Calculations on the aqueous cleavage of the Ga-As bond of GaCl2(H2O)-AsH2 (a cluster model of GaAs) by HBr (3 further explicit waters, etchant at 1 mol/L, its parts already together, a path on which the metal first binds the new group) with PBE0-D3(BJ)/SMD//B3LYP-D4 (remark: this method missed its lab check; the change with temperature is unreliable; the metal has fewer neighbors than in many solids, so may react far more easily than its film; the metal may hold too few waters; ωB97M-V's barriers on metals are below measured ones) yield a log10 of the Eyring rate constant per bond (s⁻¹) at 80 °C and 1 M preassociated etchant of 6.0.